Computed values

trigonal bismuth magnesium iridium oxide BiMgIrO₆ in P3̄1c was studied in DFT (r2SCAN), where its Bi-projected ⟨ωph⟩ equals 126 cm-1, its Mg-projected ⟨ωph⟩ equals 245 cm-1, its Ir-projected ⟨ωph⟩ equals 207 cm-1 and its O-projected ⟨ωph⟩ equals 437 cm-1.

Within r2SCAN+rVV10, Cd2TeSe in I-42d is found to have a Cd-projected ⟨ωph⟩ of 97 cm-1, a Te-projected ⟨ωph⟩ of 109 cm-1 and a Se-projected ⟨ωph⟩ of 146 cm-1.

tetragonal Ba₃InS₄Cl in I4/mcm was studied in r2SCAN+rVV10, where its Ba-projected ⟨ωph⟩ equals 83 cm-1, its In-projected ⟨ωph⟩ equals 139 cm-1, its S-projected ⟨ωph⟩ equals 199 cm-1 and its Cl-projected ⟨ωph⟩ equals 143 cm-1.

Within DFT (r2SCAN), monoclinic RbCO₂N₄ in C2/c is found to have a Rb-projected ⟨ωph⟩ of 71 cm-1, a C-projected ⟨ωph⟩ of 904 cm-1, an O-projected ⟨ωph⟩ of 467 cm-1 and a N-projected ⟨ωph⟩ of 734 cm-1.

Within DFT (r2SCAN), trigonal Sr₂Zn₂O₂TeS in P3m1 is found to have a Sr-projected ⟨ωph⟩ of 129 cm-1, a Zn-projected ⟨ωph⟩ of 152 cm-1, an O-projected ⟨ωph⟩ of 377 cm-1, a Te-projected ⟨ωph⟩ of 111 cm-1 and a S-projected ⟨ωph⟩ of 207 cm-1.

Within DFT (r2SCAN), monoclinic HgPdP₂O₇ in C2/c is found to have a Hg-projected ⟨ωph⟩ of 87 cm-1, a Pd-projected ⟨ωph⟩ of 188 cm-1, a P-projected ⟨ωph⟩ of 627 cm-1 and an O-projected ⟨ωph⟩ of 519 cm-1.

tetragonal calcium vanadium oxide Ca₂VO₄ in I4̄2d was studied in r2SCAN+U, where its Ca-projected ⟨ωph⟩ equals 224 cm-1, its V-projected ⟨ωph⟩ equals 339 cm-1 and its O-projected ⟨ωph⟩ equals 404 cm-1.

In3AlN4 in Cm was studied in DFT (r2SCAN), where its In-projected ⟨ωph⟩ equals 164 cm-1, its Al-projected ⟨ωph⟩ equals 376 cm-1 and its N-projected ⟨ωph⟩ equals 533 cm-1.

Within DFT (r2SCAN), monoclinic BaP₂O₆ in P2₁/c is found to have a Ba-projected ⟨ωph⟩ of 97 cm-1, a P-projected ⟨ωph⟩ of 631 cm-1 and an O-projected ⟨ωph⟩ of 515 cm-1.

Within DFT (r2SCAN), monoclinic strontium gallium oxide SrGa₂O₄ in P2₁/c is found to have a Sr-projected ⟨ωph⟩ of 130 cm-1, a Ga-projected ⟨ωph⟩ of 253 cm-1 and an O-projected ⟨ωph⟩ of 445 cm-1.

tetragonal magnesium cadmium zinc oxide MgCdZn₂O₄ in I4̄2m was studied in DFT (r2SCAN), where its Mg-projected ⟨ωph⟩ equals 360 cm-1, its Cd-projected ⟨ωph⟩ equals 125 cm-1, its Zn-projected ⟨ωph⟩ equals 179 cm-1 and its O-projected ⟨ωph⟩ equals 436 cm-1.

PtSnSe in P213 was studied in DFT (r2SCAN), where its Pt-projected ⟨ωph⟩ equals 126 cm-1, its Sn-projected ⟨ωph⟩ equals 148 cm-1 and its Se-projected ⟨ωph⟩ equals 172 cm-1.

Na2Ag3Cl8 in C2/m was studied in r2SCAN+rVV10, where its Na-projected ⟨ωph⟩ equals 135 cm-1, its Ag-projected ⟨ωph⟩ equals 107 cm-1 and its Cl-projected ⟨ωph⟩ equals 147 cm-1.

Within r2SCAN+U, rhombohedral CoBO₃ in R3̄c is found to have a Co-projected ⟨ωph⟩ of 343 cm-1, a B-projected ⟨ωph⟩ of 895 cm-1 and an O-projected ⟨ωph⟩ of 596 cm-1.

Within DFT (r2SCAN), monoclinic CdS₂O₇ in P2₁/c is found to have a Cd-projected ⟨ωph⟩ of 118 cm-1, a S-projected ⟨ωph⟩ of 673 cm-1 and an O-projected ⟨ωph⟩ of 513 cm-1.

Within DFT (r2SCAN), orthorhombic rubidium sodium gold oxide RbNa₂AuO₂ in Pnnm is found to have a Rb-projected ⟨ωph⟩ of 81 cm-1, a Na-projected ⟨ωph⟩ of 197 cm-1, an Au-projected ⟨ωph⟩ of 94 cm-1 and an O-projected ⟨ωph⟩ of 351 cm-1.

ilmenite-type NiTiO₃ was studied in r2SCAN+U, where its Ni-projected ⟨ωph⟩ equals 217 cm-1, its Ti-projected ⟨ωph⟩ equals 325 cm-1 and its O-projected ⟨ωph⟩ equals 450 cm-1.

trigonal strontium calcium oxide SrCa₂O₃ in P3̄m1 was studied in DFT (r2SCAN), where its Sr-projected ⟨ωph⟩ equals 156 cm-1, its Ca-projected ⟨ωph⟩ equals 228 cm-1 and its O-projected ⟨ωph⟩ equals 331 cm-1.

Within DFT (r2SCAN), triclinic Ca₂Mg(PO₄)₂·2H₂O in P1̄ is found to have a Ca-projected ⟨ωph⟩ of 201 cm-1, a Mg-projected ⟨ωph⟩ of 322 cm-1, a H-projected ⟨ωph⟩ of 1683 cm-1, a P-projected ⟨ωph⟩ of 640 cm-1 and an O-projected ⟨ωph⟩ of 496 cm-1.

orthorhombic yttrium magnesium aluminum sulfide YMgAlS₄ in Imma was studied in DFT (r2SCAN), where its Y-projected ⟨ωph⟩ equals 151 cm-1, its Mg-projected ⟨ωph⟩ equals 212 cm-1, its Al-projected ⟨ωph⟩ equals 303 cm-1 and its S-projected ⟨ωph⟩ equals 238 cm-1.

Ruddlesden–Popper Ca₃Mn₂O₇ in Cmc2₁ was studied in r2SCAN+U, where its Ca-projected ⟨ωph⟩ equals 217 cm-1, its Mn-projected ⟨ωph⟩ equals 337 cm-1 and its O-projected ⟨ωph⟩ equals 421 cm-1.

Within DFT (r2SCAN), Gd2SnS5 in Pbam is found to have a ⟨ωph⟩ of 191 cm-1, an equivalent Debye temperature for the first phonon frequency moment of 366 K, a largest gap in the phonon spectrum of 0 cm-1, a phonon zero-point energy EZP of 35.4 meV per atom and a specific isochoric heat capacity cv at T = 298 K of 0.310 J g⁻¹ K⁻¹.

U2RhC2 in I4/mmm was studied in DFT (r2SCAN), where its U-projected ⟨ωph⟩ equals 115 cm-1, its Rh-projected ⟨ωph⟩ equals 121 cm-1 and its C-projected ⟨ωph⟩ equals 425 cm-1.

monoclinic Mo₃Al₈ intermetallic in C2/m was studied in DFT (r2SCAN), where its ⟨ωph⟩ equals 274 cm-1, its equivalent Debye temperature for the first phonon frequency moment equals 525 K, its largest gap in the phonon spectrum equals 0 cm-1, its phonon zero-point energy EZP equals 50.9 meV per atom and its specific isochoric heat capacity cv at T = 298 K equals 0.467 J g⁻¹ K⁻¹.

Within DFT (r2SCAN), trigonal PdTiTeO₆ in P3̄1c is found to have a Pd-projected ⟨ωph⟩ of 145 cm-1, a Ti-projected ⟨ωph⟩ of 299 cm-1, a Te-projected ⟨ωph⟩ of 242 cm-1 and an O-projected ⟨ωph⟩ of 462 cm-1.

Within DFT (r2SCAN), rhombohedral RbBO₂ in R3̄c is found to have a Rb-projected ⟨ωph⟩ of 87 cm-1, a B-projected ⟨ωph⟩ of 898 cm-1 and an O-projected ⟨ωph⟩ of 490 cm-1.

Within DFT (r2SCAN), rhombohedral Sc₂CO in R3̄m is found to have a Sc-projected ⟨ωph⟩ of 269 cm-1, a C-projected ⟨ωph⟩ of 542 cm-1 and an O-projected ⟨ωph⟩ of 344 cm-1.

CsPr(SO4)2 in Pnna was studied in DFT (r2SCAN), where its Cs-projected ⟨ωph⟩ equals 61 cm-1, its Pr-projected ⟨ωph⟩ equals 130 cm-1, its S-projected ⟨ωph⟩ equals 681 cm-1 and its O-projected ⟨ωph⟩ equals 505 cm-1.

rhombohedral Cd₅TeS₄ in R3m was studied in r2SCAN+rVV10, where its ⟨ωph⟩ equals 157 cm-1, its equivalent Debye temperature for the first phonon frequency moment equals 301 K, its largest gap in the phonon spectrum equals 47 cm-1, its phonon zero-point energy EZP equals 29.2 meV per atom and its specific isochoric heat capacity cv at T = 298 K equals 0.286 J g⁻¹ K⁻¹.

alpha-MoGe₂ was studied in DFT (r2SCAN), where its Mo-projected ⟨ωph⟩ equals 219 cm-1 and its Ge-projected ⟨ωph⟩ equals 194 cm-1.

InGa7O12 in P-1 was studied in DFT (r2SCAN), where its In-projected ⟨ωph⟩ equals 181 cm-1, its Ga-projected ⟨ωph⟩ equals 244 cm-1 and its O-projected ⟨ωph⟩ equals 484 cm-1.

Within DFT (r2SCAN), C15 ZrCo₂ is found to have a Zr-projected ⟨ωph⟩ of 139 cm-1 and a Co-projected ⟨ωph⟩ of 204 cm-1.